First-principles data

Compound & Symmetry & System & Method & Result \\
\hline
aluminum arsenide & - & O atom occupying an As lattice site (O_As), q = +1, O displaced from the lattice site after relaxation & DFT-PBEsol & distance r(O–Al) to the 3 nearest Al atoms adjacent to O or to its site before relaxation 1.93 Å; longitudinal force constant between O and each of the 3 nearest Al atoms neighboring it or its starting site 3.6 eV/Å²; interatomic distance between O and the 4th nearest of the aluminum atoms neighboring it or its starting position 3.63 Å; k_stretch(O–Al) for the 4th closest Al to O among those adjacent to it or to its initial site -0.4 eV/Å² \\
alpha-alumina & R-3c & - & hybrid DFT (HSE06) & distance between O and its 2 nearest Al neighbours 1.85 Å; O–Al bond-stretching force constant (2 nearest Al neighbours) 6.4 eV/Å²; O–Al distance (3rd to 4th nearest Al atoms) 1.97 Å; radial force constant per pair for the 3rd to 4th shortest O–Al distances 1.4 eV/Å² \\
AlSb & F-43m & interstitial O, charge -2 & DFT (r2SCAN) & distance between O and its 3 nearest Al neighbours 1.85 Å; O–Al bond-stretching force constant (3 nearest Al neighbours) 7.9 eV/Å²; distance between O and its 3 nearest Sb neighbours 3.09 Å; O–Sb bond-stretching force constant (3 nearest Sb neighbours) 2.3 eV/Å²; 4th shortest O–Al interatomic distance 3.28 Å; k_stretch(O–Al) for the 4th nearest Al -0.4 eV/Å² \\